Simulation summary

HSE06 run on ordered MgSb₀.₅As₁.₅ [Cmc2₁, #36], at p = 2 GPa finished: electron effective mass m* = 0.35 m_e
PBEsol run on Ge₅SnS₅Se [P3m1, #156], at p = 1.5 GPa finished: ΔV/V = -2.689 %